crystal  system  theory  remark  stable charge across the gap of 4H-SiC [e]
C dangling bond with three Si back-bonds and added SH near the SiO2 interface on the polar faces of 4H-SiC  1.0 Å into the 4H-SiC from interface 2, the C face, (000-1), of 4H-SiC against SiO2  TASK  one site in one model; shallow levels aren't counted; a lower structure may be missing; its depth differs with its charge  0.00